Computed values

compound; case; theory; remark; initial-state O 1s core-level binding energy shift relative to the O average in the defect-free film [eV]; initial-state chemical shift of the O 1s XPS binding energy from the same atom's defect-free value [eV]
amorphous InGaZnO4 (cooled at 3 K/ps); "O atom (bonded to 3 Ga; 3.74 Å from the defect) at an O vacancy holding two H (charge 0; as two H on metals; the missing O was bonded to 1 In, 1 Ga and 2 Zn; nearest metals Ga at 1.9 Å, Zn at 2.2 Å, In at 2.4 Å, Zn at 2.5 Å and Ga at 3.5 Å)"; DFT-r2SCAN; "not checked against measurements; a learned potential made the glass; with the core hole its sign may differ"; 0.47; -0.04